Simulation summary

| Crystal | Space group | Theory | C_abs/V of a small sphere in water (400–700 nm) [μm²/μm³] | C_abs/V of a small sphere in water (700–1350 nm) [μm²/μm³] |
|---|---|---|---|---|
| YInBi₂ | P4/mmm | r2SCAN+rVV10 | 16 | 3.1 |
| NbS₂ (niobium disulphide) | R3̄m | r2SCAN+rVV10 | 23 | 7.2 |
| SrSbF | P2₁/m | r2SCAN+rVV10 | 31 | 1.8 |
| SrYPd₄ | F4̄3m | r²SCAN | 17 | 4.8 |
| YCrAl₅ | P4/mmm | r²SCAN | 13 | 6.3 |
| La₄BiSb₂N₂ | C2/m | r2SCAN+rVV10 | 11 | 6.1 |
| Th₁₁Ru₁₂C₁₈ | I4̄3m | r²SCAN | 14 | 5.1 |
| BaAu₂Sn | R3̄m | r²SCAN | 26 | 3.5 |
| Mg8In2Ga | Immm | r²SCAN | 6.1 | 2.5 |
| Ni₃Ir₂Ga₃ | Cmmm | r²SCAN | 18 | 4.2 |
| Hf₄Zr₃N₈ | C2/m | r²SCAN | 31 | 11 |
| La2Pt5Zn3 | Ibam | r²SCAN | 15 | 5.0 |